First-principles data

Q: What does a model fitted to full electron-phonon transport (PBEsol, on bands fitted to HSE06's, with spin-orbit coupling) give for MoSeS (P63mc) (carriers: holes)?
A: The p-type PF_max (averaged over directions, model fitted to full electron-phonon matrix elements) is 29 μW/(cm K²).

Q: What does r2SCAN give for TaVC (P3m1)?
A: The bulk modulus B is 250 GPa.

Q: What does r2SCAN give for BeSc2Se4 (Pnma)?
A: The bulk modulus B is 67 GPa.

Q: What does HSE06 give for Li2CdGa2O5 (C222)?
A: The magnetization M is 0.0 Bohr magnetons per atom.